At the DFT-r2SCAN level, a (101)-oriented intermetallic NbBe12 surface [I4/mmm] (Be-terminated, with 4 Be beneath) shows a work function φ of 4.89 eV.
At the DFT-r2SCAN level, As_{Ge} in tetragonal GeO2 shows a metastable acceptor ionization energy (-1/0) of 2.59 eV.
At the PBE0 level, a nearest-neighbor F_{O}–Ge_{Al} pair in α-Al2O3 (remark: some electrons of F_O–Ge_Al(-3) may be the host's own) shows a binding energy of the complex ((F_{O}–Ge_{Al})′′′ from F_{O}′ + Ge_{Al}′′, energy released on pairing) of 2.14 eV.
According to r²SCAN+rVV10, CaSnCl4 (calcium tin chloride) [C2/m] has an ionisation energy of the monolayer of 6.91 eV, an E_vac − E_CBM (monolayer) of 3.48 eV, a layer thickness d (between outermost atomic centres) of 2.95 Å, a layer strain upon isolation from the bulk of -0.3 %, an interlayer distance in the bulk crystal of 5.72 Å and a shortest interlayer contact distance d_min of 3.65 Å.